Simulation summary

Ag5O2(PO4)2 (space group P-1) / r²SCAN shifted to the HSE06 gap / long-wavelength limit of the optical refractive index n∞: 2.94 / clamped-ion dielectric permittivity ε(∞): 8.65 / refractive index at 589 nm: 2.39 / optical anisotropy Δn in the long-wavelength limit: 1.730 / refractive-index anisotropy at 589 nm: 1.714 / absorption threshold for vertical transitions at α = 1 μm⁻¹: 1.52 eV
MnGeTeO6 (space group P-31c) / r²SCAN+U shifted to the HSE06 gap / long-wavelength limit of the optical refractive index n∞: 1.91 / clamped-ion dielectric permittivity ε(∞): 3.64 / refractive index at 589 nm: 1.94 / optical anisotropy Δn in the long-wavelength limit: 0.068 / refractive-index anisotropy at 589 nm: 0.070 / Vd: 36
Nd3NS3 (space group Pnma, orthorhombic) / r²SCAN shifted to the HSE06 gap / long-wavelength limit of the optical refractive index n∞: 2.55 / clamped-ion dielectric permittivity ε(∞): 6.49 / refractive index at 589 nm: 2.74 / optical anisotropy Δn in the long-wavelength limit: 0.016 / refractive-index anisotropy at 589 nm: 0.013 / absorption threshold for vertical transitions at α = 1 μm⁻¹: 2.61 eV
NaH2F3 (space group Pnma, orthorhombic) / r²SCAN shifted to the HSE06 gap / long-wavelength limit of the optical refractive index n∞: 1.29 / clamped-ion dielectric permittivity ε(∞): 1.66 / refractive index at 589 nm: 1.29 / optical anisotropy Δn in the long-wavelength limit: 0.049 / refractive-index anisotropy at 589 nm: 0.050 / Vd: 130
R-Nb2O5 (space group C2/m) / r²SCAN shifted to the HSE06 gap / long-wavelength limit of the optical refractive index n∞: 2.12 / clamped-ion dielectric permittivity ε(∞): 4.49 / refractive index at 589 nm: 2.18 / optical anisotropy Δn in the long-wavelength limit: 0.184 / refractive-index anisotropy at 589 nm: 0.202 / Vd: 25; vs measured: Nb2O5 (B, C2/c): refractive index = 2.64 (at 632.8 nm)
TlCuGa2Br8 (space group P-3) / r²SCAN+rVV10 shifted to the HSE06 gap / long-wavelength limit of the optical refractive index n∞: 2.00 / clamped-ion dielectric permittivity ε(∞): 3.98 / refractive index at 589 nm: 2.06 / optical anisotropy Δn in the long-wavelength limit: 0.012 / refractive-index anisotropy at 589 nm: 0.014 / Vd: 22
NiSnF6 (space group C2/m, monoclinic) / r²SCAN+U shifted to the HSE06 gap / long-wavelength limit of the optical refractive index n∞: 1.47 / clamped-ion dielectric permittivity ε(∞): 2.16 / refractive index at 589 nm: 1.48 / optical anisotropy Δn in the long-wavelength limit: 0.001 / refractive-index anisotropy at 589 nm: 0.002 / Vd: 64
Ca3CdCl8 (space group R-3m, rhombohedral) / r²SCAN+rVV10 shifted to the HSE06 gap / long-wavelength limit of the optical refractive index n∞: 1.71 / clamped-ion dielectric permittivity ε(∞): 2.94 / refractive index at 589 nm: 1.74 / optical anisotropy Δn in the long-wavelength limit: 0.040 / refractive-index anisotropy at 589 nm: 0.042 / Vd: 43
PbInSeI (space group R3m, rhombohedral) / r²SCAN+rVV10 shifted to the HSE06 gap / long-wavelength limit of the optical refractive index n∞: 3.26 / clamped-ion dielectric permittivity ε(∞): 10.6 / refractive index at 589 nm: 3.93 / optical anisotropy Δn in the long-wavelength limit: 0.231 / refractive-index anisotropy at 589 nm: 0.386 / absorption threshold for vertical transitions at α = 1 μm⁻¹: 1.50 eV
Cr2TiO8 (space group C2/c, monoclinic) / r²SCAN+rVV10 shifted to the HSE06 gap / long-wavelength limit of the optical refractive index n∞: 2.18 / clamped-ion dielectric permittivity ε(∞): 4.75 / refractive index at 589 nm: 2.29 / optical anisotropy Δn in the long-wavelength limit: 0.169 / refractive-index anisotropy at 589 nm: 0.203 / Vd: 15
Cs2TlRuF6 (space group Fm-3m) / r²SCAN shifted to the HSE06 gap / long-wavelength limit of the optical refractive index n∞: 1.66 / clamped-ion dielectric permittivity ε(∞): 2.76 / refractive index at 589 nm: 1.68 / absorption threshold for vertical transitions at α = 1 μm⁻¹: 4.40 eV / computed absorption onset relative to the band gap: 1.70 eV / absorption threshold for vertical transitions at α = 10 μm⁻¹: 6.42 eV
NaAsTe2 (space group C2, monoclinic) / r²SCAN+rVV10 shifted to the HSE06 gap / long-wavelength limit of the optical refractive index n∞: 3.52 / clamped-ion dielectric permittivity ε(∞): 12.4 / refractive index at 589 nm: 4.54 / optical anisotropy Δn in the long-wavelength limit: 0.990 / refractive-index anisotropy at 589 nm: 2.582 / absorption threshold for vertical transitions at α = 1 μm⁻¹: 1.29 eV
PbHf3O8 (space group P2, monoclinic) / r²SCAN shifted to the HSE06 gap / long-wavelength limit of the optical refractive index n∞: 2.10 / clamped-ion dielectric permittivity ε(∞): 4.42 / refractive index at 589 nm: 2.16 / optical anisotropy Δn in the long-wavelength limit: 0.072 / refractive-index anisotropy at 589 nm: 0.077 / Vd: 28
PbPuO4 (space group Pbcm, orthorhombic) / r²SCAN shifted to the HSE06 gap / long-wavelength limit of the optical refractive index n∞: 2.46 / clamped-ion dielectric permittivity ε(∞): 6.05 / refractive index at 589 nm: 3.02 / optical anisotropy Δn in the long-wavelength limit: 0.043 / refractive-index anisotropy at 589 nm: 0.700 / absorption threshold for vertical transitions at α = 1 μm⁻¹: 2.08 eV
CsSrDyBr6 (space group P-31c, trigonal) / r²SCAN+rVV10 shifted to the HSE06 gap / long-wavelength limit of the optical refractive index n∞: 1.69 / clamped-ion dielectric permittivity ε(∞): 2.86 / refractive index at 589 nm: 1.72 / optical anisotropy Δn in the long-wavelength limit: 0.006 / refractive-index anisotropy at 589 nm: 0.006 / Vd: 33
Li2PbThS4 (space group P2/m, monoclinic) / r²SCAN shifted to the HSE06 gap / long-wavelength limit of the optical refractive index n∞: 2.55 / clamped-ion dielectric permittivity ε(∞): 6.49 / refractive index at 589 nm: 2.73 / optical anisotropy Δn in the long-wavelength limit: 0.171 / refractive-index anisotropy at 589 nm: 0.213 / absorption threshold for vertical transitions at α = 1 μm⁻¹: 3.18 eV